Simulation summary

methylated amorphous SiO2 (a model of SiOCH), with 2.8 Si-CH3 and 1.4 OH per nm², reaction Ru(C6H6)(chd) → Ru(C6H6)* + chd (with further changes of bonds; Ru(C6H6)(chd) = (benzene)(1,3-cyclohexadiene)ruthenium), 1.45 nm² cell | r2SCAN+rVV10 (remark: one patch of a glass that a learned potential made; other bonds change too; the slab may have a lower form) | length of the new Ru-O bond in the product: 1.96 Å